PBEsol ΔSCF on r2SCAN+rVV10 geometries predicts that a C atom (in C7H10NZr; bonded to H, 2 C and Zr; one of 5 alike) of the adsorbed product of the step O-Zr(C5H5)(NMe2)2* → O-Zr(C5H5)(NMeCH2)* + HNMe2 (earlier: ZrCp(NMe2)3 binds at O-H and loses NMe2 as HNMe2) on hydroxylated monoclinic ZrO2(-111), with 4.5 bridging OH per nm² (coverage 0.75 per nm²) (remark: not checked against measurements; the product may have lower forms) has a core-level C 1s binding-energy shift (relative to C bonded to H, 2 C and Zr in gaseous ZrCp(NMe2)3) of -0.57 eV.